Calculations on Cs$_{2}$PaU$_{2}$S$_{6}$ (space group C2/m, #12) with r2SCAN+rVV10 yield an average Bader volume per Cs atom of 37.9 Å3, an average Bader volume per Pa atom of 20.6 Å3, an average Bader volume per U atom of 21.3 Å3 and an average Bader volume per S atom of 32.9 Å3.
With r²SCAN, we obtain for MnPdCu$_{14}$ (space group Amm2, #38) an average Bader volume per Mn atom of 10.8 Å3, an average Bader volume per Pd atom of 15.8 Å3 and an average Bader volume per Cu atom of 11.7 Å3.